Task: estimate the DFT-LDA result for a (001)-oriented Cs$_2$Hg$_3$Ge$_2$S$_8$ surface (No. 2) (8.5 Å film) (remark: doubtful: it includes the strain energy of another functional's geometry).
Answer: surface energy 0.4 J/m²

Task: estimate the r2SCAN+D3(BJ)+SOC result for a (101)-oriented Sc$_4$Zr$_5$ surface (No. 139) (8.1 Å film).
Answer: work function 3.3 eV

Task: estimate the ωB97X result for a neutral S-on-Se antisite (site 4 of 4) in SnGe$_2$SSe$_2$ (No. 1) (36-atom cell) (remark: doubtful).
Answer: computed widest gap near the Fermi level 3.922 eV and computed gap between filled and empty levels 3.922 eV

Q: What does SOGGA give for Te replacing Se (next to 3 Hf) in Hf$_2$ZrS$_4$Se$_2$ (No. 156) (1 in 8) (remark: doubtful: it includes the strain energy of another functional's geometry)?
A: The substitution energy is 0.9 eV.

Q: What does DFT-LDA give for In$_4$TeS$_3$ (No. 42)?
A: The formation energy is -0.4 eV per atom.

Q: What does DFT (PBEsol) give for a (10-10)-oriented ZrPtSi surface (No. 186) (10.9 Å film) (remark: doubtful: the cells may differ in a second way, such as a distortion that only some of them made, so their differences needn't come from the stated change)?
A: The density of states within about 0.2 eV of the Fermi level is 0.773 states/eV per atom.

Q: What does DFT (PBEsol) give for Zr6Al2P (P-62m)?
A: The bulk modulus is 120 GPa.

Q: What does PET-MAD-S 1.6 (machine-learned potential) give for a (100)-oriented LaCN$_2$F surface (No. 63) (7.7 Å film)?
A: The surface energy is 0.6 J/m².

Task: estimate the HSE06+D3 result for Te replacing Se (3-fold site) in As$_2$SSe$_2$ (No. 12) (1 in 12).
Answer: lattice constant a 13.98 Å, lattice constant b 3.657 Å, lattice constant c 9.548 Å, mean distance from the doped site to its 3 nearest neighbours 2.760 Å and change in volume per atom 0.927 %

Task: estimate the r2SCAN meta-GGA result for a (100)-oriented GaAl$_4$N$_5$ surface (No. 82) (3.5 Å film).
Answer: computed smallest direct gap 1.131 eV

Task: estimate the PET-OMat-S (machine-learned potential) result for Mn$_4$Fe$_7$RhSi$_4$ (No. 215).
Answer: elastic Debye temperature 578.3 K

Q: What does r2SCAN meta-GGA give for Hf2TiN2 (C2/m)?
A: The reflectance at 589 nm is 50.87 %, the refractive index at 589 nm is 2.911, the extinction coefficient at 589 nm is 2.899, the refractive index at 193 nm is 2.055 and the extinction coefficient at 193 nm is 1.503.